DFT results

According to r2SCAN, Sn₂Al₂Sr₂Ba [Immm, no. 71] has a DOS at E_F of 0.30 per eV per atom.